DFT results

1. As1 Cu1 In2 S2 (I-4m2): r2SCAN+rVV10 ρ 5.15 g/cm^3, energy above the lowest-energy combination of other phases 34 meV/atom, crystal binding energy relative to isolated atoms 3.61 eV atom⁻¹, N(EF) 0.00 per eV per atom
2. VTc2Ge (Fm-3m): r²SCAN average volume per atom 13.7 A^3/atom
3. Fe1 Mn2 Si1 (F-43m), (111) surface plane: r²SCAN surface energy 2.29 J m⁻²
4. Ti6PtGa (Pm-3), (111) surface: r²SCAN surface energy 2.07 J m⁻²
5. Gd2Ru2O7 (Fd-3m), (111) surface: r²SCAN (remark: may be polar) surface energy 1.24 J m⁻²
6. Co1 Ni2 Sc4 (I4/mmm): r²SCAN formation enthalpy -0.35 eV atom⁻¹
7. As1 Co1 Mo1 (Pnma): r²SCAN G-modulus 98 GPa, Young's modulus E 254 GPa
8. S1 Sc2 Se2 (Fddd): r²SCAN formation enthalpy -2.04 eV atom⁻¹
9. Ba5 O11 Ru2 (C2/c): r²SCAN average volume per atom 15.5 A^3/atom
10. CrB-type YGe: r²SCAN direction-averaged CLTE at 300 K (full QHA with r2SCAN) 12.6 ppm/°C, degree of cancellation of the positive thermal expansivity contribution by negative-γ phonon modes at T = 300 K (r2SCAN meta-GGA) 0.00 %, min. directional CLTE (r2SCAN, 300 K) 3.2 ppm/°C, largest principal value of the r²SCAN thermal expansion tensor at 300 K 18.9 ppm/°C
11. In2 P4 Sn1 Zn1 (I-4): r²SCAN negative of the reaction energy for O2 uptake 6.39 eV per molecule, first-step O2 uptake by mass 23.8 %
12. PuTl7 (Fm-3m): r²SCAN (remark: the magnetic order is undecided) magnetic moment 0.72 μB/atom
13. Fe1 Ni8 (P-31m): r²SCAN G-modulus 105 GPa, Young's modulus E 271 GPa
14. Co1 Nd3 P2 (Pnma): r²SCAN average volume per atom 22.4 A^3/atom
15. Gd(C6H4O3N)(SO4)·2H2O (P-1), (10-1) surface plane: r2SCAN+rVV10 (remark: perhaps lowered by a distortion) surface energy 0.38 J m⁻²
16. MgCdZn2Te4 (I-42m): r2SCAN+rVV10, Reuss's bound at 300 K bulk modulus in the Reuss approximation at T = 300 K from the r2SCAN meta-GGA 44.5 GPa
17. C1 Hf2 Zn1 (Cmcm): r²SCAN G-modulus 81 GPa, Young's modulus E 205 GPa
18. NbMo5 (Cmmm), (021) surface: r²SCAN surface energy 3.18 J m⁻²
19. Cu3 Ta1 (Fm-3m): the RPA on the bulk modulus (on r2SCAN's orbitals) B0 (RPA) 176 GPa
20. Al12 Fe1 Mn1 (Amm2): r²SCAN computed band gap Eg 0.00 eV
21. Cu4 Ga1 La1 (Cmmm), species: N2, start: crystal: r²SCAN (remark: the crystal is unstable) negative of the reaction energy for N2 uptake 4.80 eV per molecule
22. Ge2 Mg1 Rh1 (Cmcm), (130) surface plane: r²SCAN work function 4.16 eV
23. As1 In3 P2 (Cc): r2SCAN+rVV10 ρ 5.06 g/cm^3, energy above the lowest-energy combination of other phases 2 meV/atom, crystal binding energy relative to isolated atoms 3.37 eV atom⁻¹
24. columbite-type nickel metavanadate: r2SCAN+U ρ 4.81 g/cm^3, energy above the lowest-energy combination of other phases 7 meV/atom
25. Zr2PbC MAX phase: GGA-PBEsol G-modulus 77 GPa, Young's modulus E 193 GPa
26. spinel zinc gallate (Fd-3m), (110) surface plane: r²SCAN surface energy 1.65 J m⁻²
27. Co1 Sc2 (I4/mcm), nonmagnetic calculation: r²SCAN ρ 4.46 g/cm^3, N(EF) 1.107 per eV per atom
28. orthorhombic silicon disulfide: HSE computed direct gap Eg^dir 4.36 eV
29. L12 FeNi3 (Pm-3m), (110) surface: r²SCAN surface energy 2.64 J m⁻²
30. Ag2 B1 Ga1 Se4 (P1): r2SCAN+rVV10 ρ 5.92 g/cm^3, energy above the lowest-energy combination of other phases 24 meV/atom, crystal binding energy relative to isolated atoms 3.63 eV atom⁻¹
31. Ga1 P1 S1 Zn1 (R3m): r2SCAN+rVV10 computed band gap Eg 2.07 eV
32. N1 Zn1 Zr2 (P63/mmc): r²SCAN formation enthalpy -1.06 eV atom⁻¹